DFT results

Task: estimate the rev-vdW-DF2//r2SCAN+rVV10 result for the etch reaction InF3(s) + 2 CH3CN(g) → InF3(CH3CN)2(g) of bulk InF3 crystal [R-3c] (remark: only r2SCAN+rVV10 has a lab check's verdict).
Answer: overall ΔE per removed atom 1.37 eV

Q: What does r2SCAN+rVV10 give for the etch reaction GaF3(s) + 3 CH3SH(g) → Ga(SCH3)3(g) + 3 HF(g) of bulk GaF3 crystal [R-3c]?
A: The overall ΔE per removed atom is 2.45 eV.

Q: What does rev-vdW-DF2//r2SCAN+rVV10 give for the reaction Al* + 3 CH3SH(g) → Al vacancy holding 3 H + Al(SCH3)3(g) at a top Al atom (originally bonded to 3 O) on bare α-Al2O3(0001) (1.37 nm² cell) (remark: r2SCAN+rVV10 missed its lab check on which materials etch)?
A: The overall ΔE per removed atom is 0.30 eV.

Q: What does r2SCAN+rVV10 give for the reaction Al* + 3 F* + PEt3(g) → Al vacancy + AlF3(PEt3)(g) at a top Al atom (originally bonded to 5 F) on five-coordinate site of α-AlF3(01-12) (periodic surface cell, 1.92 nm² in area) (remark: not checked against measurements)?
A: The overall ΔE per removed atom is 3.90 eV.

Task: estimate the ωB97M-V//r2SCAN+rVV10 result for the reaction Zr* + 4 F* + 3 Hdmae(g) → Zr vacancy + ZrF(dmae)3(g) + 3 HF(g) (dmae = 2-dimethylaminoethoxide) at a top Zr atom (originally bonded to 6 F; already out on the surface, 6.4 Å from its lattice site) on fluorinated m-ZrO2(-111) with 18.0 F/nm² (reconstructed surface, 1.33 nm² cell) (remark: r2SCAN+rVV10 missed its lab check on which materials etch; the surface has many rebuilt forms, and lower ones may exist; the surface is metastable, as it has a lower form).
Answer: overall ΔE per removed atom 2.46 eV

Task: estimate the rev-vdW-DF2//r2SCAN+rVV10 result for the etch reaction LaCl3(s) + 2 Hacnac(g) → LaCl(acnac)2(g) + 2 HCl(g) (acnac = 4-iminopent-2-en-2-olate) of bulk LaCl3 crystal [P63/m] (remark: only r2SCAN+rVV10 has a lab check's verdict).
Answer: overall ΔE per removed atom 3.10 eV

Task: estimate the r2SCAN+rVV10 result for the reaction Sr* + 2 F* + CO(g) → Sr vacancy + SrF2(CO)(g) at a top Sr atom (originally bonded to 7 F) on SrF2(111) (1.29 nm² cell) (remark: not checked against measurements).
Answer: overall ΔE per removed atom 6.44 eV

Task: estimate the ωB97M-V//r2SCAN+rVV10 result for the reaction Zr* + 4 F* + NH3(g) → Zr vacancy + ZrF4(NH3)(g) at a top Zr atom (originally bonded to 6 F) on non-crystalline ZrF4 (periodic surface cell, 1.39 nm² in area) (remark: not checked against measurements; one site of one small amorphous model).
Answer: overall ΔE per removed atom 1.93 eV